Computed values

Calculations on the (001) surface of AlN in Fm-3m (10.1 Å film) with GGA-PBE (remark: doubtful: it includes the strain energy of another functional's geometry) yield a surface energy σ of 1.24 J m-2.
With MACE-MPA-0+D3(BJ) (machine-learned potential), we obtain for ScInO$_{3}$ in R3c a Voigt–Reuss–Hill shear modulus of 73.28 GPa, an E$_{VRH}$ of 192.2 GPa, a stiffness matrix element C11 of 283.4 GPa, a stiffness matrix element C12 of 141.7 GPa, a stiffness matrix element C13 of 110.9 GPa and a stiffness matrix element C33 of 242.9 GPa.